First-principles data

## Li3SbSe3S (space group Cm)
vdW-DF3-opt2 results
average volume per atom: 24.1 Å3/atom

## K2Na2PbO4 (space group C2/m)
DFT-LDA results
average volume per atom: 16.2 Å3/atom

## Ga3Al5As8 (space group R3m)
r²SCAN results
average volume per atom: 22.8 Å3/atom

## GaAl2N3 (space group Imm2), uniaxial strain ε = +0.75% along [001]
GGA-PBEsol results
static εr: 9.0